| formula | case | functional | instantaneous restoring force experienced by the SiHCl moiety at time 291.97 fs [eV/Å] |
|---|---|---|---|
| HCl/Si(100) at a coverage of 5.1 HCl per nm² (starting from the clean p(2×2) buckled-dimer surface) | recoil ejection of SiHCl from the surface, kick along the outward normal to the group SiHCl as a whole, which has 2 Si-Si bonds to the surface and whose Si lies 1.93 Å below the highest atom, 1.18 nm² cell at 0 K, one trajectory after a recoil of 6.046 eV | r2SCAN molecular dynamics | 0.10 |